Calculated properties

[PET-OMat-S (machine-learned potential)] La2Cu4AsP2 (space group C2221): atomic volume = 18.4 Å³/atom
[MACE-MPA-0 (machine-learned potential)] YSc₄N₅ (space group #12): atomic volume = 12.2 Å³/atom